| formula | space group | case | functional | remark | result | measured |
|---|---|---|---|---|---|---|
| Ta2IrAl3 | R-3m | - | r2SCAN, from the Fermi surface | - | mean plasma frequency 3.69 eV | - |
| Sn4Te3Se | Pm-3m | - | r2SCAN+rVV10 | - | density ρ 6.36 g/cm3; decomposition energy (negative if stable) 36 meV/atom; atomisation energy per atom 3.31 eV per atom; electronic density of states at the Fermi level N(E_F) 0.03 per eV per atom | - |
| wurtzite InN | P63mc | - | r²SCAN | - | density ρ 6.86 g/cm3; atomisation energy per atom 3.69 eV per atom | density = 6.89 g/cm³ (hexagonal), cohesive energy = 175.2 kcal/mol, or 3.799 eV per atom |
| Cu3Ga | I4/mmm | (112) surface plane | r²SCAN | on (112), next to Cu | dissociative adsorption barrier of gas-phase H2 (r2SCAN) 0.46 eV; transition-state (TS) energy for H2 splitting at the r2SCAN level 0.46 eV; r2SCAN energy of H2 fragments coadsorbed on neighboring sites -0.21 eV | - |
| Ta5Re2Pd | P4/mmm | (112) surface plane | r²SCAN | - | workfunction 4.67 eV | - |
| Co4NbNTe4 | I4/m | - | r²SCAN | - | compression modulus 68 GPa | - |
| Pd11Se10 | P4/mmm | (110) surface | r²SCAN | on the PdSe side of (110), next to Pd | dissociative adsorption barrier of gas-phase CH4 (r2SCAN) 0.90 eV; r2SCAN activation energy for dissociation of adsorbed CH4 1.05 eV; transition-state (TS) energy for CH4 splitting at the r2SCAN level 0.90 eV; r2SCAN energy of CH4 fragments coadsorbed on neighboring sites 0.62 eV | - |
| Ni4B3 | P2_1/c | - | RPBE | +1.65 eV on another face | ΔE_C (RPBE) 2.41 eV | - |
| ZrFeSb | F-43m | - | r²SCAN | - | ΔE_f -0.42 eV per atom | - |
| Ba3Si4C6 | P6/mmm | O in dilute solid solution | r²SCAN | - | heat of solution of oxygen on the carbon sublattice 2.42 eV; solution energy of O on the C site at saturation 7.73 eV; volume change per O atom substituting for C 0.9 Å3 | - |
| Li2Ta7C6N2 | P-3m1 | - | r²SCAN | - | elongation of the Wulff polyhedron 1; equilibrium morphology flatness 7.84; proportion of the equilibrium particle surface occupied by the dominant facet type 80 %; Wulff-shape surface energy Σγ_hkl A_hkl/ΣA_hkl 0.48 J m-2; E_form (5 nm NP) -0.693 eV per atom; sphericity of the equilibrium crystal shape 0.49 | - |
| Sc5Hg2B8 | Immm | - | r²SCAN | - | ΔE_f -0.72 eV per atom | - |
| Ti20S21 | Imm2 | - | HSE06 | - | calculated bandgap energy 0.00 eV | - |
| KNaLi2Ge12P12 | Pm | - | r2SCAN+rVV10 | - | volume per atom 21.7 Å^3/atom | - |
| ZnAlON | R32 | - | r²SCAN | - | volume per atom 13.3 Å^3/atom | - |
| Ni3Ga3Si4 | Im-3m | interstitial H | r²SCAN | - | difference in total cell magnetic moment (with minus without one interstitial H atom) 0.00 μB | - |
| Hf4Ta4GeSi8As3SeS3 | P4mm | - | r²SCAN | - | Wulff-shape surface energy Σγ_hkl A_hkl/ΣA_hkl 0.62 J m-2; proportion of the equilibrium particle surface occupied by the dominant facet type 74 %; equilibrium morphology flatness 5.8; elongation of the Wulff polyhedron 1; sphericity of the equilibrium crystal shape 0.58; E_form (5 nm NP) -0.717 eV per atom | - |
| ZrSn2 | Fddd | - | r²SCAN | - | rigidity modulus 61 GPa; modulus of elasticity in tension 151 GPa | - |
| Ag15HgCd8Ge7BSe32 | P1 | (001) surface | r²SCAN | - | surface formation energy 0.25 J m-2 | - |
| Zr3Fe4Ge2Si2 | Immm | - | r²SCAN | - | mean energy for a set of vacant lattice sites 1.98 eV | - |
| hematite (Fe2O3) | - | - | PBEsol | - | compression modulus 174 GPa | bulk modulus = 227 GPa |
| HgMo3Te3 | P6_3/m | - | r²SCAN | - | calculated bandgap energy 0.00 eV | - |
| KSrSc6Au8Ge8 | P31m | - | r²SCAN | - | density ρ 8.64 g/cm3; decomposition energy (negative if stable) 17 meV/atom; atomisation energy per atom 4.26 eV per atom; electronic density of states at the Fermi level N(E_F) 0.27 per eV per atom | - |
| Ni2Ge | P-62m | - | r²SCAN | - | ΔE_f -0.26 eV per atom | Ni2Ge (Pnma): formation enthalpy = -26.3 kcal/mol, or -0.38 eV/atom (298 K) |
| Cs2NiW3O12 | R32 | - | r²SCAN | - | magnetization M 0.00 Bohr magnetons per atom | - |
| Pd15CuBeBi7 | P1 | - | r²SCAN | - | calculated bandgap energy 0.00 eV | - |
| TlScAl4CSe6 | F-43m | - | r2SCAN+rVV10 | - | magnetization M 0.00 Bohr magnetons per atom | - |
| ZnInAl2AsSe4 | P1 | - | HSE06 | - | calculated bandgap energy 2.67 eV | - |
| Cs2Cd3S4 | Ibam | neutral missing Cd atom, cadmium-rich environment | r2SCAN+rVV10 | - | E_f 2.06 eV | - |
| NaY11Zr3TcO24 | P1 | - | r²SCAN | - | calculated bandgap energy 1.35 eV | - |
| CaV7O8 | Fm-3m | - | r2SCAN+U | - | maximum magnetic moment on an individual atom 2.23 μB; magnetization 0.00 T; energy gain of the FM state over the most stable alternative spin configuration -268 meV per magnetic atom | - |
| Rb4CrSe4 | P4_2/nmc | (110) surface plane, slab: large | the study of adsorption in HSE06+D4 (starting from r2SCAN+rVV10's structures) | - | E_ads(H) from HSE06+D4 0.00 eV | - |